compound & symmetry & system & theory & result \\
\hline
Ni2CoFeB2 & #42 & - & PBE & electronic density of states near the Fermi level (within about 0.2 eV) 0.917 states/eV per atom; spin polarization near the Fermi level -38.87 %; largest local magnetic moment (spin contribution) 2.057 Bohr magnetons \\
VHfBa2O6 & #123 & - & PBE+U & electronic density of states near the Fermi level (within about 0.2 eV) 0.187 states/eV per atom; spin polarization near the Fermi level 100 %; largest local magnetic moment (spin contribution) 1.173 Bohr magnetons \\
YInN2 & P4/mmm & - & RPBE & volume 14.5 Å3/atom \\
Nb2BiAgO7 & #119 & pressure: 2.5 GPa & PBEsol & volume 14.1 Å3/atom \\